- Cd1 H5 K3 (I4/mcm): r2SCAN meta-GGA E_hull 0.0 meV/atom, crystal binding energy relative to isolated atoms 1.95 eV/atom, density ρ 2.32 g/cc
- Hf2 N1 Zn1 (Cmcm): r2SCAN meta-GGA d_NN(Hf–N) 2.19 Å, d_NN(Zn–Zn) 2.55 Å
- Ag2 F4 Ni1 (Pbam): r2SCAN+U hydrostatic pressure coefficient of the energy gap -6.9 meV/GPa, theoretical volumetric deformation potential of the energy gap 0.45 eV, theoretical volume deformation potential of the minimum direct band gap -0.25 eV, log-log slope of magnetic moment versus volume -0.01, B 65.1 GPa
- Dy1 N3 O9 (P2_1/c): r2SCAN+rVV10 enthalpy of formation -1.10 eV/atom
- MgPtZn4 (P6/mmm): r2SCAN meta-GGA PDOS(E_F) of platinum 5d orbitals per eV per atom of Pt 0.14, PDOS(E_F) of zinc 3d orbitals per eV per atom of Zn 0.006
- Al3 Cu1 Y2 (P6_3/mmc): r2SCAN meta-GGA optical absorption per unit volume of a small spherical particle in water between 400 and 700 nm 16 μm²/μm³, optical absorption per unit volume of a small spherical particle in water between 700 and 1350 nm 6.3 μm²/μm³
- CuMnBr6 (P-1): r2SCAN+U+rVV10 enthalpy of formation -0.50 eV/atom
- Al1 Ca2 Ir3 Si4 (P-4m2), 193Ir Mössbauer parameters: r2SCAN meta-GGA average isomer shift relative to Ir metal 1.02 mm/s